{"compound": "cubic ordered Hf₀.₇₅Zr₀.₂₅O₂", "space_group": "P4̄3m", "method": "revPBE", "frequency of the lowest Γ-point optical mode (negative values denote imaginary frequencies) [cm^-1]": -136.9}
{"compound": "CdCl2-type CoCl2", "space_group": "R-3m", "system": "+0.8% uniaxial strain along [11-20]", "method": "vdW-DF-cx", "frequency of the lowest Γ-point optical mode (negative values denote imaginary frequencies) [cm^-1]": 161.3}
{"compound": "tetragonal Ba₂F₂ClI", "space_group": "P4mm", "method": "DFT (PBEsol)", "frequency of the lowest Γ-point optical mode (negative values denote imaginary frequencies) [cm^-1]": 61.68, "mean high-frequency relative permittivity": 3.363}
{"compound": "K2LiSb", "space_group": "Cmcm", "method": "DFT (PBE)", "frequency of the lowest Γ-point optical mode (negative values denote imaginary frequencies) [cm^-1]": 57.77}
{"compound": "hexagonal ordered Zn₀.₈₇₅Mg₀.₁₂₅", "space_group": "P6̄m2", "method": "PET-OMat-S (machine-learned potential)", "frequency of the lowest Γ-point optical mode (negative values denote imaginary frequencies) [cm^-1]": 82.58}
{"compound": "Al4NP3", "space_group": "R3m", "method": "DFT (PBE)", "frequency of the lowest Γ-point optical mode (negative values denote imaginary frequencies) [cm^-1]": 83.68}
{"compound": "trigonal InBN₂", "space_group": "P3m1", "method": "DFT (PBEsol)", "frequency of the lowest Γ-point optical mode (negative values denote imaginary frequencies) [cm^-1]": 175.8}
{"compound": "orthorhombic FeCoF₄ (iron cobalt fluoride)", "space_group": "Cmmm", "system": "-0.8% uniaxial strain along [010]", "method": "DFT (PBE)", "frequency of the lowest Γ-point optical mode (negative values denote imaginary frequencies) [cm^-1]": 81.60}